Computed values

Within r²SCAN, Sr2HfNiO6 [P4/mmm] (-0.75% biaxial strain parallel to (110)) is found to have a net moment of 0.0 μB/atom.